DFT results

Calculations on PbMnI4 (space group R-3m) (+0.5% biaxial strain in the (0001) plane) with PBE+D3(BJ) yield a mean atomic volume of 37 Å3/atom.